Calculated properties

We ran PBE on cubic AlP and found that its hole effective mass (harmonic mean over directions) is 0.347 m_e.
We ran optB86b-vdW on trigonal SbPbBiO6 (P312) and found that its hole effective mass (harmonic mean over directions) is 0.706 m_e.
We ran PBE+U on tetragonal ordered Sr0.5Ca0.5ZrO3 (P4/mmm) (remark: doubtful) and found that its hole effective mass (harmonic mean over directions) is 1.305 m_e.
When GaN is calculated with PBE, the hole effective mass (harmonic mean over directions) is 0.381 m_e. When GaN (P63mc) is measured, the hole mass is 0.6 m_e (density-of-states).
We ran PBEsol on trigonal Se (P3121) and found that its hole effective mass (harmonic mean over directions) is 0.207 m_e, its G_VRH is 19.63 GPa, its VRH-averaged elastic modulus E is 48.06 GPa, its elastic stiffness c11 is 36.97 GPa and its elastic stiffness c12 is 10.43 GPa. As measured, Se (P3121) has a hole mass of 1.4 m_e (trigonal, density-of-states), a shear modulus of 9 GPa, a Young's modulus of 23.4 GPa (trigonal, isotropic value calculated from elastic data), a C11 of 18.7 GPa (hexagonal, single crystal, 300 K) and a C12 of 7.1 GPa (hexagonal, single crystal, 300 K).
We ran PBE+D3(BJ) on monoclinic ordered MoS0.75Se0.5Te0.75 (Pm) (+2% (001) biaxial strain) and found that its hole effective mass (harmonic mean over directions) is 1.014 m_e, its strain energy E_s is 9.374 meV atom⁻¹ and its average of the two in-plane principal stresses (tension taken as positive) is 3.739 GPa.
When SnSi4Ge5 (I-4) is calculated with r2SCAN, the hole effective mass (harmonic mean over directions) is 0.139 m_e.
We ran PBE+D3(BJ) on Sb2SSeI2 (Pmn21) (+2.4% uniaxial strain along [010], other dimensions held) (remark: doubtful) and found that its hole effective mass (harmonic mean over directions) is 2.011 m_e.
We ran PBEsol on orthorhombic NaAs (P212121) and found that its hole effective mass (harmonic mean over directions) is 0.577 m_e.
When NaTlO (P63mc) (+0.5% biaxial strain in the (0001) plane) is calculated with LDA, the hole effective mass (harmonic mean over directions) is 1.544 m_e.
We ran PBE on monoclinic Pb3Ti2SnO9 (Cm) and found that its hole effective mass (harmonic mean over directions) is 0.605 m_e.
We ran LDA on rhombohedral GaMgInO4 (R3m) (remark: doubtful) and found that its hole effective mass (harmonic mean over directions) is 2.406 m_e.
We ran r2SCAN+rVV10 on Ba3Ti2O7 (Fmm2) (+2% biaxial strain in the (001) plane) (remark: doubtful) and found that its hole effective mass (harmonic mean over directions) is 1.504 m_e.
When rhombohedral ordered AgTa0.5Nb0.5O3 (R3) (under 6 GPa) is calculated with GLLB-SC, the hole effective mass (harmonic mean over directions) is 2.052 m_e.
When monoclinic ScTaCl8 (P2) is calculated with PBE (remark: doubtful), the hole effective mass (harmonic mean over directions) is 2.170 m_e.
When trigonal ordered Hg0.25Zn0.75S (P3m1) is calculated with PW91, the hole effective mass (harmonic mean over directions) is 0.406 m_e.
We ran PBEsol on orthorhombic ordered Cd0.25Zn0.75O (Amm2) (remark: doubtful: the gap is so narrow that the bands may be inverted) and found that its hole effective mass (harmonic mean over directions) is 0.191 m_e.
We ran PBE on wurtzite-stannite Cu2MnGeS4 (+1.5% shear, axes [001] and [100]) (remark: doubtful: the gap is so narrow that the bands may be inverted) and found that its hole effective mass (harmonic mean over directions) is 0.325 m_e.
We ran LDA on Cd2SSe (I212121) (-1% biaxial strain in the (001) plane) and found that its hole effective mass (harmonic mean over directions) is 0.155 m_e.
When Sc3Al2GaN6 (Pmm2) is calculated with PBEsol, the hole effective mass (harmonic mean over directions) is 0.447 m_e.
When monoclinic LuScSi2O7 (C2) (+0.8% (010) biaxial strain) is calculated with PBE (remark: doubtful), the hole effective mass (harmonic mean over directions) is 2.245 m_e.
We ran PBE on tetragonal La2PbSnS6 (I4/m) and found that its hole effective mass (harmonic mean over directions) is 0.518 m_e.
We ran PBE on tetragonal Ba2SnTiO6 (P4/mmm) (+0.5% (110) biaxial strain) (remark: doubtful) and found that its hole effective mass (harmonic mean over directions) is 1.093 m_e.
When orthorhombic ZrSi4C5 (Imm2) is calculated with GFN1-xTB (tight binding) (remark: doubtful), the hole effective mass (harmonic mean over directions) is 3.956 m_e.
We ran r2SCAN on rhombohedral LaYAl2O6 (R32) (remark: doubtful) and found that its hole effective mass (harmonic mean over directions) is 1.041 m_e.
We ran LAK on SnSi9 (I-4m2) and found that its hole effective mass (harmonic mean over directions) is 0.233 m_e.
When InAl3N4 (Cm) (on the lattice of GaAl3N4) is calculated with SCAN, the hole effective mass (harmonic mean over directions) is 0.747 m_e.
When tetragonal SiWO5 (I4mm) is calculated with PBEsol (remark: doubtful), the hole effective mass (harmonic mean over directions) is 1.346 m_e.
We ran PBEsol on monoclinic TaVMoO8 (Cm) (under 5 GPa) and found that its hole effective mass (harmonic mean over directions) is 2.151 m_e.
We ran PBE on orthorhombic Pb3Zr2HfO9 (Amm2) and found that its hole effective mass (harmonic mean over directions) is 0.616 m_e.
We ran WC on rhombohedral TiSiC2 (R3m) (-1% (0001) biaxial strain) and found that its hole effective mass (harmonic mean over directions) is 1.376 m_e.
We ran r2SCAN on InAlGa2O6 (Cm) (remark: doubtful) and found that its hole effective mass (harmonic mean over directions) is 1.521 m_e.